First-principles data

Compound & Space group & Case & Method & Remark & Result \\
\hline
W migration along the Ti-terminated Ir(111)/TiN(111) coincidence interface & - & matched at 16:13 surface cells, rotated by 13.9°, TiN strained by 0.8% and 0.8% & r2SCAN meta-GGA & this method missed its lab check; an idealized interface & energy of the substitutional W above the most stable state of W there 0.00 eV \\
In-Ga-Zn oxide (amorphous, 1:3:6 metal atomic ratio) & - & Zn atom (neighbours O at 1.90, 2.17 and 2.17 Å; H at 1.57 Å; nearest metal Zn at 2.82 Å; 1.57 Å from the defect) at interstitial H (charge -1; as H on metal; nearest metals Zn at 1.6 Å, Zn at 1.8 Å, Ga at 2.5 Å, Zn at 3.1 Å and In at 3.2 Å) & r2SCAN meta-GGA & not checked against measurements; a learned potential made the glass; usually not the lowest form at this charge; without the cell's charged background, about 0.2 eV higher per unit of positive charge; with the core hole its sign may differ & initial-state Zn 1s binding-energy shift (relative to its element's mean in the defect-free film) 0.67 eV; initial-state Zn 1s binding-energy shift (relative to the same atom without the defect) 0.33 eV \\
In-Ga-O in the amorphous phase (In:Ga at. ratio 1:1) & - & In atom (bonded to 5 O; to 6 O without the defect; 3.68 Å from the defect) at interstitial H (charge -1; as a hydroxyl; nearest metals In at 2.4 Å, Ga at 2.4 Å, Ga at 2.5 Å, Ga at 2.8 Å and Ga at 3.1 Å) & r2SCAN meta-GGA & such values missed their lab check, which had only other elements; a learned potential made the glass; it may ionize in a larger cell; metals trap two of the electrons, and in HSE06 such forms are almost never as stable as charge +1 & quadrupole coupling C_Q of ¹¹⁵In -249 MHz; field-gradient asymmetry η 0.54 \\
bixbyite In2O3 & - & substitutional Hg on the In site, on the In site with 6 O neighbours at a mean 2.19 Å, net spin 1 μB at charge 0 and 0 μB at charge -1 & DD-r2SCAN & the host also self-traps holes; such barriers missed their lab check, and real ones can be far lower & Marcus capture barrier (hole capture at charge -1) 0.33 eV \\
the reaction acac* + N2H4* → Hacac* + NH2NH* on Pt(111) & - & Hacac: acetylacetone (enol), acac: acetylacetonate & optB88-vdW//rev-vdW-DF2 & not checked against measurements & reaction energy (each species adsorbed separately) -0.23 eV \\
one He atom on free-standing monolayer 1H-MoS2 with a vacancy of one Mo and all its six S neighbours & - & at the transition state for passing through & HSE06-D3(BJ) on r2SCAN+rVV10 geometries & - & net spin moment 6 μB; computed gap between the filled and empty levels at Γ (in a periodic sheet of 74 atoms) 0.91 eV \\
surface reaction CHCCHCHCHCC(ads) + O(ads) → CCCHCHCHCC(ads) + OH(ads) on Rh(100) & - & - & RPBE//rev-vdW-DF2 & - & activation barrier from the separately adsorbed reactants 1.34 eV \\
amorphous Y2Si2O7 & - & reaction Si-O + NH3 → Si-NH2 + H-O of one molecule with one Si-O bond, at one 1.61 Å bond picked for a low transition state, with the attacked Si bonded to 4 O, and the leaving O to 1 Si and 2 Y at angles of 120° and 130° to the bond & r2SCAN on r2SCAN+rVV10 geometries & not checked against measurements; a learned potential made the glass; other bonds change too; the search is unsure in glasses with a metal & energy of the molecule beside the bond before it reacts (relative to the free gas and the empty glass) -0.50 eV \\
the aqueous cleavage of the Ta-O bond of TaO(OH)2-OTaO(OH)2 (a cluster model of Ta2O5) by HF with H3O⁺ & - & 3 further explicit waters, etchant at 1 mol/L, its parts already together, a path on which the metal first binds the new group & r2SCAN-D4/SMD//B3LYP-D4 & this method missed its lab check; includes the metal's uptake of water; the metal may hold too few waters; forms with a further bridge, which can be much lower, were left out & Gibbs energy of the product complex relative to the separated reactants (25 °C) -118.7 kJ/mol \\
SiIN(CH3)2(ads) → SiN(CH3)2(ads) + I(ads) on tetragonal MoSi2(110) (Mo/Si termination) & - & - & harmonic transition-state theory on r2SCAN+rVV10//rev-vdW-DF2 & the same calculation in rev-vdW-DF2 missed its lab check on barriers; the saddle has no imaginary mode on a rigid slab & log10 of the backward rate constant in s⁻¹ (300 °C, per site at unit coverages) 11.7 \\
WO2Cl2(g) + (CH3)3CNH2(g) → WO2((CH3)3CNH)Cl(g) + HCl(g) & - & - & ωB97X-D3(BJ) & - & W-N distance (new bond in the first product) 1.92 Å; W-N Mayer bond order (new bond in the first product) 1.20; Hirshfeld charge on the W in the first product 0.77 e; H-Cl distance (new bond in the second product) 1.28 Å; H-Cl Mayer bond order (new bond in the second product) 0.99 \\
Si–N bond cleavage in Si(OH)3-NHSi(NH2)3 (silicon nitride cluster model) via acid hydrolysis with aqueous H3O⁺ & - & 3 further explicit waters, etchant at 1 mol/L, associative path & r2SCAN-D4/SMD//B3LYP-D4 & this method missed its lab check; ωB97M-V's Si-N barriers are far below those from measured etch rates & Gibbs energy barrier at 25 °C (largest rise from the reactants or any minimum reached first) 55.3 kJ/mol; log10 of the Eyring rate per bond in s⁻¹ (25 °C, 1 mol/L of etchant) 3.1 \\
Ni3Si & Pm-3m & W on Si's site & optB86b-vdW on r2SCAN geometries & not checked against measurements & solution energy (against bulk W and bulk Si) 1.53 eV \\
HBr oxidative addition to [Ru(dmbd)(CO)2] forming [RuH(dmbd)Br(CO)2] in the gas phase & - & dmbd: 2,3-dimethylbutadiene & ωB97X-D3(BJ) & the path may end in a higher isomer of the product & Hirshfeld charge on the Ru in the product 0.27 e \\
zinc-blende Si0.5Ge0.5 & - & complex formed by substitutional Sb on the Si site and a vacant Si site, an ordered alloy, net spin 1 μB at charge 0 and 2 μB at charge -1 & DD-r2SCAN & the same atoms are lower as another defect; the spin is unsure; such values missed their lab check & relaxation energy (charge 0, from the geometry of charge -1) 0.09 eV; Huang Rhys factor (charge 0, from the geometry of charge -1) 7.9; effective phonon energy (charge 0, along the 0/-1 configuration coordinate) 12 meV; relaxation energy (charge -1, from the geometry of charge 0) 0.10 eV; Huang Rhys factor (charge -1, from the geometry of charge 0) 8.7; effective phonon energy (charge -1, along the 0/-1 configuration coordinate) 12 meV \\
SiH2Cl2* dissociation to SiH2Cl* + Cl* on the (10-12) face of Si-terminated TaSi2 carrying 7.9 CH3O per nm² & - & 1.53 nm² cell & rev-vdW-DF2 & this method missed its lab check on clean surfaces' barriers; the layer has a lower arrangement that the search missed; the saddle has no imaginary mode on a rigid slab; the surface itself rearranges; counts from the reactant's rearranged layer; the top may be too high, as its layer is in a higher form than the reactant's; the search may have missed a lower arrangement of the layer; may include a further rebuilding of the surface; a lower path, on which other bonds change too, may exist; the barrier may be too low, as DFT didn't follow the whole path; it binds differently on the clean surface & energy of the transition state less that on the clean surface, both relative to the gas 1.27 eV \\
reaction Al(CH3CH(CH2)CH3)2(dmap)* → Al(CH3CH(CH2)CH3)2* + dmap* on Al-terminated Ni2Al3(10-11) & - & dmap: 1-dimethylamino-2-propoxide & harmonic transition-state theory on RPBE//rev-vdW-DF2 & - & log10 of the forward rate constant in s⁻¹ (200 °C) 7.4; log10 of the forward rate constant in s⁻¹ (300 °C) 8.5; log10 of the forward rate constant in s⁻¹ (400 °C) 9.3; log10 of the backward rate constant in s⁻¹ (300 °C, per site at unit coverages) 3.9; log10 of the reaction probability per collision from the gas (300 °C) -10.6 \\
single cobalt adatom on Cu(111) whose surface layer is a quarter Cr & - & - & transition-state theory on RPBE with PBEsol's prefactor & not checked against measurements; functionals disagree on its spin; the added element's arrangement is assumed; only a scale, as the barrier is under 3 kT & rate per path of hopping in the easiest direction (400 °C) 7.4e+10 s⁻¹ \\
sinoite (Si2N2O) & - & substitutional Cu on the Si site, net spin 3 μB at charge 0 and 2 μB at charge -1 & HISS + one-dimensional multiphonon theory with HSE06 coupling & a real capture probably passes through an excited state; from an extrapolated curve; near or past the s-wave limit, so it only shows fast capture; depends on where the coupling is taken; such values missed their lab check badly, and real capture can be far faster & direct multiphonon capture cross-section at 300 K (hole capture at charge -1) 1.4e-13 cm² \\
antipolar orthorhombic (Pbca) Hf0.5Zr0.5O2 with Ca on 6.25% of the cation sites and compensating vacancies on 3.12% of the O sites & - & clamped to the polar phase's (001) plane at 0% biaxial strain, in its own lowest orientation, one quasi-random Hf15Zr15Ca2O62 cell & r2SCAN+rVV10 & - & effective coordination number of Ca 5.8; mean bond length of Ca 2.315 Å; effective coordination number of Hf 6.6; mean bond length of Hf 2.126 Å; effective coordination number of Zr 6.6; mean bond length of Zr 2.147 Å \\
HI* → H* + I* on Cl-precovered Mo(110) (8.9 Cl/nm²) & - & 1.12 nm² cell & optB88-vdW//rev-vdW-DF2 & the same calculation in rev-vdW-DF2 missed its lab check on clean surfaces' barriers; the layer rearranges into a higher form than its reference, and a lower one may exist; the barrier may be too low, as DFT didn't follow the whole path & activation barrier from the adsorbed reactant 0.58 eV; reverse activation barrier from the separately adsorbed products 1.14 eV; energy of the transition state relative to the gas-phase reactant 0.33 eV \\
Al_1 on monolayer WS2 & - & - & DFT (PBEsol) & the same calculation in r2SCAN+rVV10 missed its lab check on metal adatoms & adsorption energy from the free atom (negative if bound) -1.321 eV \\
ordered Hf0.5Zr0.5O2 & Pc & substitutional Rh on the Hf site, net spin 1 μB at charge -2 and 0 μB at charge -3, in a metastable form at charge -2 & r2SCAN meta-GGA & such values missed their lab check & relaxation energy (charge -2, from the geometry of charge -3) 1.11 eV; Huang Rhys factor (charge -2, from the geometry of charge -3) 33; effective phonon energy (charge -2, along the -2/-3 configuration coordinate) 28 meV; relaxation energy (charge -3, from the geometry of charge -2) 1.12 eV; Huang Rhys factor (charge -3, from the geometry of charge -2) 35; effective phonon energy (charge -3, along the -2/-3 configuration coordinate) 26 meV \\
alpha-Al2O3 & R-3c & complex formed by substitutional Ca on the Al site and substitutional Ca on the Al site, in its lowest form at each charge & DD-r2SCAN & the pair may not be bound; not checked against measurements & transition level above valence band (-1/-2) 2.85 eV; pressure coefficient of the transition level's height above the valence band (-1/-2) 10 meV/GPa; pressure coefficient of the transition level's depth below the conduction band (-1/-2) 41 meV/GPa \\